Formula & Symmetry & System & Theory & Remark & Result & expt. \\
\hline
Hf$_3$Pd$_5$ & No. 123 & nickel dopant on a palladium site (Ni$_{Pd}$) (site 2 of 3), 1-in-20 replacement & r2SCAN+rVV10 & doubtful: it includes the strain energy of another functional's geometry & substitutional energy 0.72 eV & - \\
copper selenophosphate & No. 215 & neutral selenium vacancy defect (v$_{Se}$), supercell of 32 atoms & GGA-PBEsol & - & N(E) within ~0.4 eV of E$_F$ 0.328 states/eV per atom & - \\
Rh3Ga2Al2 & R-3m & - & PET-OMat-S (machine-learned potential) & - & c$_{44}$ 34.38 GPa; Poisson's ratio (Hill) 0.346; polycrystalline longitudinal elastic wave velocity v$_l$ 5.225 km/s; transverse sound velocity v$_t$ of the polycrystalline aggregate 2.538 km/s; θ$_D$ from the mean sound velocity 343.3 K & - \\
Cu$_5$ZnO$_8$ & No. 216 & - & AM05 & - & N(E) within ~0.4 eV of E$_F$ 1.011 states/eV per atom; largest atomic spin magnetic moment 0.002 μB & - \\
RhNi$_3$Al$_4$ & No. 123 & - & HSE & - & N(E) within ~0.4 eV of E$_F$ 0.349 states/eV per atom & - \\
VPtS$_2$Se$_2$ & No. 12 & - & PBEsol+DMFT & - & calculated energy band gap 0.00 eV & - \\
TaFe$_4$Zn & No. 216 & scandium dopant on a tantalum site (Sc$_{Ta}$), 1-in-4 replacement & DFT-LDA & - & substitutional energy -0.08 eV & - \\
Cu$_2$SnSiF$_{12}$ & No. 2 & - & SevenNet-l3i5 (machine-learned potential) & - & transverse sound velocity v$_t$ of the polycrystalline aggregate 1.953 km/s; θ$_D$ from the mean sound velocity 276.3 K & - \\
Ag$_3$Cu$_3$Al & No. 160 & indium dopant on a silver site (In$_{Ag}$) (site 3 of 3), 1-in-12 replacement & PET-OMat-S (machine-learned potential) & - & substitutional energy -0.22 eV & - \\
MgCd$_3$STe$_3$ & No. 160 & neutral cadmium vacancy defect (v$_{Cd}$) (next to 1 S and 3 Te), supercell of 32 atoms & HSE & doubtful: the moment doesn't fit the electron count, so bands are partly filled on this k-mesh & calculated largest gap near E$_F$ 0.930 eV; calculated energy gap between occupied and unoccupied states 0.000 eV; total spin magnetic moment of the cell 1.5 μB; largest atomic spin magnetic moment 0.238 μB & - \\
K$_2$Ag$_2$TiSe$_4$ & No. 21 & calcium dopant on a potassium site (Ca$_{K}$), 1-in-8 replacement & HSE & - & calculated largest gap near E$_F$ 1.221 eV; calculated energy gap between occupied and unoccupied states 0.514 eV; total spin magnetic moment of the cell 1 μB; largest atomic spin magnetic moment 0.426 μB & - \\
tantalum arsenide & No. 109 & tungsten dopant on an arsenic site (W$_{As}$), W doping level: 10% & r²SCAN & - & cell length a 3.514 angstrom; c-axis length 11.30 angstrom; mean distance between the dopant and its 6 nearest neighbours 2.667 angstrom; ΔV/V (per-atom volumes) 0.486 % & - \\
PbZnO$_2$ & No. 99 & - & DFT-LDA & doubtful: it includes the strain energy of another functional's geometry & formation energy -1.28 eV atom⁻¹ & - \\
Ta$_2$NbW$_5$ & No. 139 & (100) face, film 11.3 angstroms in thickness & r²SCAN & doubtful & N(E) within ~0.2 eV of E$_F$ 0.612 states/eV per atom & - \\
Y$_2$In$_3$Al$_3$N$_8$ & No. 81 & neutral indium vacancy defect (v$_{In}$) (site 1 of 2), supercell of 32 atoms & r²SCAN & - & mean radial displacement of the defect's first coordination shell (positive outward) 0.501 angstrom; largest displacement magnitude among host-lattice atoms 0.802 angstrom & - \\
BaCaMg$_2$P$_2$H$_2$ & No. 74 & - & vdW-DF3-opt2 & doubtful: it includes the strain energy of another functional's geometry & ΔE$_{mix}$ vs. P4/nmm BaMgPH and P4/nmm CaMgPH 12.95 meV atom⁻¹ & - \\
PtSTe & Cm & - & HSE06+D3(BJ) & - & N(E) within ~0.4 eV of E$_F$ 0.177 states/eV per atom & - \\
CuAg$_3$Hg$_2$Sn$_2$Te$_8$ & No. 5 & - & PET-MAD-S 1.6 (machine-learned potential) & - & Voigt–Reuss–Hill shear modulus 12.20 GPa; Young's modulus (Voigt–Reuss–Hill average) 33.43 GPa; maximum zone-centre phonon frequency ω$_{max}$ of the modelled cell 177.6 1/cm; ΔE$_{mix}$ vs. I$\bar{4}$2m Cu$_2$HgSnTe$_4$ and I$\bar{4}$2m Ag$_2$HgSnTe$_4$ 1.113 meV atom⁻¹; Poisson's ratio (Hill) 0.370; polycrystalline longitudinal elastic wave velocity v$_l$ 3.036 km/s & - \\
K$_2$Te$_5$ & No. 12 & antimony dopant on a tellurium site (Sb$_{Te}$) (4-fold site), 1-in-20 replacement & r2SCAN+D4 & doubtful: the moment doesn't fit the electron count, so bands are partly filled on this k-mesh & total spin magnetic moment of the cell 0.750 μB; largest atomic spin magnetic moment 0.063 μB & - \\
LaCuO$_3$ & No. 40 & neodymium dopant on a lanthanum site (Nd$_{La}$), 1-in-6 replacement & r²SCAN & doubtful: it includes the strain energy of another functional's geometry & substitutional energy 0.17 eV & - \\
vanadium pentoxide & No. 9 & neutral oxygen vacancy defect (Va$_{O}$) (site 4 of 5), supercell of 28 atoms & SCAN+rVV10 & - & calculated largest gap near E$_F$ 1.592 eV; calculated energy gap between occupied and unoccupied states 0.040 eV & undoped V2O5 (Pmmn): band gap 2.34 eV \\
BaSr$_8$Ca$_4$ & - & film with its surfaces parallel to the (100) planes, slab thickness of about 7 Å, indexed in the ordered cell, Ca atoms nearest the surface replaced with Na & r²SCAN & - & WF 2.56 eV & - \\
In2Ga4P5As & P3m1 & - & DFT-LDA & - & calculated largest gap near E$_F$ 0.594 eV; calculated energy gap between occupied and unoccupied states 0.594 eV & - \\
MgMn$_2$P$_2$O$_8$F$_2$ & No. 1 & neutral magnesium antisite on the manganese site (Mg$_{Mn}$) (site 1 of 2), supercell of 30 atoms & EV93 & - & total spin magnetic moment of the cell 11 μB; largest atomic spin magnetic moment 3.655 μB & - \\